Calculated properties

TbGeSe3 (R-3)
functional: r2SCAN+D4
density ρ: 5.60 g/cc
signed distance to the hull of all other phases (positive above): 30 meV atom⁻¹